Computed values

Calculations on CNH(ads) → CN(ads) + H(ads) on Ti5Si3(0001) with mixed Si/Ti termination with rev-vdW-DF2 (remark: not checked against measurements; the program warned about an electronic state; an adsorbed atom has sunk below the surface) yield a ΔE of reaction with adsorbates at infinite separation of -0.94 eV.
With HSE06 on r²SCAN+rVV10 geometries, we obtain for rock salt Zn0.67Mg0.33O with Sr on 4.17% of the cation sites (stress-free, one quasi-random Zn30Mg16Sr2O48 cell) (remark: the same calculation in r2SCAN+rVV10 missed its lab check) an energy difference from the wurtzite phase, E − E_wurtzite of 131.6 meV per formula unit.
Calculations on a carbon vacancy close to the interface between a SiO2 overlayer and 4H-SiC(1-100) (d = 0.2 Å into 4H-SiC (interface 1), bonds to 1 O + 3 Si) with HSE (remark: one site in one model; one charge is only metastable; the defect moves or rebonds away from this site; its rebonding leaves an atom further out short of a bond; this method missed its lab check) yield a (0/-1) charge transition level above the VBM of amorphous SiO2 of 5.96 eV and an E_C − E_t (0/-1, a-SiO2) of 1.51 eV.
Calculations on an aluminum–vacancy defect pair (AlGa–VGa) in wurtzite GaN (P63mc, #186) (charge -2, C1 symmetry, local vibrational mode: the 3rd highest of 5 found about its light atoms, in a phonon gap) with r²SCAN (remark: its lab check passed, but had no case like this) yield an isotopic shift in harmonic frequency on replacing ¹⁴N with ¹⁵N at a site 1.80 Å from the defect's Al of -5.4 1/cm.
With DD-RSH-CAM, we obtain for nitrogen-site boron (BN) in anosovite-type Ta3N5 (Wyckoff 4c, CN = 4 (Ta), d_avg = 2.14 Å) a nearest-neighbour distance d_NN of B (neighbour: N), charge +4 of 1.47 Å and a boron displacement from the lattice site in the +4 charge state of 3.19 Å.
With one-shot HSE06 on r²SCAN+rVV10 orbitals and geometries, we obtain for an unsupported (10-10) nanosheet of 6 cation layers taken from the wurtzite polymorph of AlN (P6_3mc) (3×2 cell, bare, 1 In_Al per 92 Å² cell, dopants in the second cation layer) (remark: not checked against measurements) a solution energy (taking up wurtzite InN and giving off wurtzite AlN) of 0.502 eV per In.
With r²SCAN with HSE06 band edges, we obtain for W on Al's site in MgAl2O4 spinel (Fd-3m) a highest stable charge state of 3 e and a lowest value of q among the stable charge states of -1 e.
Calculations on Ga on Ru's site in amorphous Ru50Zr50 (mean over sites) with PBEsol on r²SCAN geometries (remark: not checked against measurements; a learned potential made the glass; sites were chosen for an easy hop of the host's atom) yield a barrier to jump into a neighbouring Ru vacancy of 1.14 eV.
With GGA-PBEsol, we obtain for Ti-alloyed polar Pca2₁ HfO2 with Ti on 12.5% of cation sites (film constrained in plane to the (001) net of the polar phase, biaxially strained by -2%, own lowest-energy orientation, alloy modeled by one Hf28Ti4O64 SQS) (remark: not checked against measurements) a smallest pseudocubic lattice constant of 4.878 Å, a pseudocubic lattice parameter b_pc, with a_pc ≤ b_pc ≤ c_pc of 5.104 Å and a longest pseudocubic lattice constant of 5.226 Å.
With ωB97M-V/SMD//B3LYP-D4, we obtain for the third saddle point along the reaction path for Si–O bond rupture by H3PO4 in water-solvated SiF3-OSiH3 (cluster model for SiO2) (6 further explicit waters, etchant at 1 mol/L, associative path; at this point: 3 H transfers) a bond order (Wiberg) of the Si–O linkage to the departing fragment of 0.45, a q_IAO(central Si) of 1.93 e and an IAO charge on the leaving O of -0.90 e.
Calculations on N_O point defect close to the interface of amorphous HfO2 on amorphous InGa3Zn2O8 (0.6 Å into the amorphous InGa3Zn2O8 from interface 1, at a site bonded to 1 Ga + 1 Hf + 1 Zn, Fermi level at the VBM of amorphous InGa3Zn2O8, against N2 molecules and O2 molecules) with HISS (remark: one site in one model; includes a wider rearrangement of the stack; not converged with the cell's size; not checked against measurements) yield a defect formation energy in charge state +4 of -7.68 eV, a defect formation energy in charge state +3 of -5.09 eV, a defect formation energy in charge state +2 of -2.17 eV and a defect formation energy in charge state +1 of 1.18 eV.
Calculations on the clean m-ZrO2(-111) surface with an adsorbed Mo_5 cluster (most stable horizontal arrangement) with r²SCAN+rVV10 yield a minimum Mo-Mo interatomic distance in the cluster of 2.15 Å, a d_min(O_surf) of 2.05 Å, a total Bader charge of the cluster of 0.91 e, a total Hirshfeld spin moment of the cluster of 0.0 μ_B and an E_adh (vs. isolated cluster at its as-adsorbed geometry, positive if bound) of 8.19 eV.
Calculations on interstitial S in 3C-SiC (F-43m) (in the lowest form on its migration path) with r²SCAN (remark: not checked against measurements) yield a trace of the relaxation volume tensor for q = +2, E_F at the VBM of 20.9 Å^3 and a V_rel (q = +2, E_F = CBM) of 20.0 Å^3.
With harmonic transition-state theory on optB88-vdW//rev-vdW-DF2, we obtain for MoF6* + Al* → MoF5* + AlF* on Mo(110) (14.3 Al/nm² precoverage) (surface cell area 1.12 nm²) (remark: the same calculation in rev-vdW-DF2 missed its lab check on clean surfaces' barriers; an adsorbed state may be short-lived; the path may rise further; only an estimate, as no saddle converged; may be too fast, as any rise to the separated fragments isn't counted) a log10 of the forward reaction rate per site in s⁻¹ at unit coverages and 200 °C of 8.0, a log10 of the forward reaction rate per site in s⁻¹ at unit coverages and 300 °C of 8.6 and a log10 of the forward reaction rate per site in s⁻¹ at unit coverages and 400 °C of 9.1.
Calculations on monoclinic (P21/c) ZrO2 with Ba on 6.25% of the cation sites and compensating vacancies on 3.12% of the O sites (clamped to the polar phase's (111) plane at 0% biaxial strain, in its own lowest orientation, one quasi-random Zr30Ba2O62 cell) with HSE06 on r²SCAN+rVV10 geometries (remark: not checked against measurements; the monoclinic phase is strongly distorted) yield a total energy difference with respect to the Pca2_1 ferroelectric film of 52.2 meV per formula unit.
Calculations on an O atom (bonded to 3 In and 1 Zn; 2.88 Å from the defect) at interstitial H (charge -1; as H on metal; nearest metals Zn at 1.7 Å, In at 2.0 Å, Zn at 2.5 Å, Zn at 3.2 Å and In at 3.3 Å) in amorphous InZnO_x (In/Zn = 5/1) with LAK on r²SCAN geometries (remark: such values missed their lab check; a learned potential made the glass; usually not the lowest form at this charge) yield a C_Q (e²qQ/h) of ¹⁷O of 2.08 MHz.
With r²SCAN, we obtain for the head-to-tail 90° domain wall on the (011) plane in Pca21 Hf0.5Zr0.5O2 (a twin that exchanges b and c, by the operation (a,c,b), cations ordered in planes that alternate along a) (remark: not checked against measurements) a wall energy of 264.7 mJ/m², a domain-wall migration barrier for a one-step shift of the whole wall, with O staying in its cation tetrahedron of 12.0 mJ/m² and a ΔP across the domain wall with O confined to its cation tetrahedron of 73.6 μC/cm².
With HSE, we obtain for yttrium-site antimony (SbY) in cubic Y2O3 (Ia-3, #206) (minimum-energy configuration at every charge state) (remark: not checked against measurements) a lowest eigenvalue of the elastic dipole tensor in charge state -2, with the Fermi level at the VBM (positive for lattice expansion) of 10.8 eV, a middle of the three eigenvalues of the elastic dipole P, charge state q = -2, Fermi level pinned at the VBM, P > 0 for expansion of 14.8 eV and a P_max(q = -2, E_F = E_VBM), largest eigenvalue of the elastic dipole tensor (positive = expansion) of 15.1 eV.
Calculations on RhH(PF3)4 adsorbed on the Rh(111) surface precovered with 5.7 × 10^14 NH/cm² (surface cell area 1.57 nm²) with rev-vdW-DF2 (remark: an adsorbed state may be short-lived) yield a Bader net charge Q_ads of -0.84 e, an adsorption-induced work function shift Δφ of 1.12 eV and a highest harmonic wavenumber of the adsorbate of 1285 1/cm.
With G0W0@ωB97X-D3(BJ)//ωB97X-D3(BJ), we obtain for gaseous Ir(PF3)2 (name: bis(trifluorophosphine)iridium) (remark: not checked against measurements) an electron binding energy of occupied level 1, numbered downward from the highest with degenerate levels taken together of 8.0 eV, an electron binding energy of occupied level 2, numbered downward from the highest with degenerate levels taken together of 8.3 eV, an electron binding energy of occupied level 3, numbered downward from the highest with degenerate levels taken together of 8.5 eV, an electron binding energy of occupied level 4, numbered downward from the highest with degenerate levels taken together of 9.4 eV, an electron binding energy of occupied level 5, numbered downward from the highest with degenerate levels taken together of 9.6 eV and an electron binding energy of occupied level 6, numbered downward from the highest with degenerate levels taken together of 9.8 eV.
Calculations on the intermediate in the aqueous cleavage of the Si-H bond of SiH-H on an edge of a ten-atom cage cut from silicon and capped with H, as on a (100) face (a cluster model of silicon) by NH2O⁻ (3 further explicit waters, etchant at 1 mol/L, associative path; at this point: adduct) with B3LYP-D4/C-PCM yield a Si-H bond distance (bond to the leaving group) of 1.501 Å, a length of the new Si-O bond of 1.889 Å and an angle of the new bond relative to the bond to the leaving group of 89 °.
With PBEsol on r²SCAN geometries, we obtain for the recoil ejection of Zn from the surface of non-crystalline InGaZnO4 with OH, rearranged, then with added HF at an areal density of 3.4 nm⁻² (0 K, 1.16 nm² cell, Zn kicked outward along the normal, 3 Zn-O and 1 Zn-F bonds to the surface, 1.29 Å below the topmost atom) (remark: not checked against measurements; a learned potential made the glass) an unrelaxed removal energy of neutral Zn (all atoms fixed) of 8.43 eV.
With PBEsol + non-self-consistent spin-orbit coupling on rescaled r²SCAN geometries, we obtain for a free-standing (010) slab, 3.22 nm thick, of ZrSi2 (Cmcm, #63) (atomic layers: 21, termination: Si on Zr (both faces), unrelaxed first interlayer spacing: 2.14 Å, temperature: 300 K, current direction: [100]) (remark: not checked against measurements) a ballistic conductance normalised to width of 14.2 G₀/nm, a ballistic conductance per unit area of 0.344 ×10¹⁵ S/m², a ballistic conductance per area normalized to the bulk value of 1.01 and a conductivity relative to bulk at the same constant relaxation time of 0.814.
With rev-vdW-DF2, we obtain for an ordered monolayer of the alcohol C8H18O (R-OH → RO* + H*, R = octyl, H* on a surface anion) on bare β-Ga2O3(010) (coverage 2.91 molecules nm⁻², 2 per surface cell) (remark: this kind of calculation missed its lab check; such tilts were far too large; includes a rearrangement of the surface) an average tail tilt angle from the surface normal of 59.5 °.